Calculated properties

Bi$_{10}$Mo$_{3}$O$_{24}$ in #5, Bi vacancy, Wyckoff position 4c at (0.24, 0.48, 0.81) by r2SCAN with HSE06 band edges (remark: further charges may be stable) → (1+/3-) CTL above the VBM 1.60 eV, (1+/3-) CTL below the CBM 2.21 eV